Simulation summary

With r²SCAN+rVV10, we obtain for the Bi2TiO5 (1 1 0) surface [Cmc2_1, orthorhombic] (remark: about 0.4 eV less on a face of like energy) a semilocal ionization energy of 5.71 eV and a semi-local DFT electron affinity (EA) of 2.56 eV.
Calculations on the (132) surface of ScAl7Ti8N16 [P-1] with r2SCAN yield a workfunction of 2.60 eV.
Calculations on BaAg2SnS4 [I-42m, tetragonal] with r²SCAN+rVV10 yield a crystal density of 5.07 g/cm3, an E_compound − E_competing phases of 7 meV per atom and a cohesive energy per atom of 3.97 eV per atom. Experimentally, BaAg2SnS4 (orthorhombic, I222) has a density of 5.022 g/cm³ (X-ray density).
With r²SCAN+rVV10, we obtain for Na3AlP2 [Ibam, orthorhombic] a net magnetization of 0.00 μB per atom.
With r2SCAN, we obtain for the Zr8CO3 (0 0 1) surface [C2/m, monoclinic] a surface energy γ of 1.78 J/m2.
Calculations on Y15CrAu16 [Fm-3m, cubic] with r2SCAN yield a formation energy of -0.86 eV per atom.
Calculations on the BaCaSn2 (0 1 0) surface [Cmcm, orthorhombic] with r2SCAN yield a surface energy γ of 0.54 J/m2.
With r²SCAN+U, we obtain for LiGe2VO6 [P21/c] a formation energy of -2.16 eV per atom.
With r²SCAN+U, we obtain for Li3CuO3 [P4_2/mnm, tetragonal] a crystal density of 3.29 g/cm3 and an E_compound − E_competing phases of -32 meV per atom. In experiments on Li3CuO3 (P42/mnm), the density is 3.17 g/cm³ (Li3AuO3 type, powder).
Calculations on NaSb(PO4)2 [R-3] with r²SCAN+rVV10 yield a shear modulus μ of 33 GPa and a tensile modulus of 73 GPa.
Calculations on MgCd3Se4 [Pmn21] with r²SCAN+rVV10 yield a formation energy of -0.91 eV per atom.
With r2SCAN, we obtain for a neutral nitrogen-site vacancy in Ga3O3N [R-3m, rhombohedral] (N-rich) a formation enthalpy of 3.43 eV.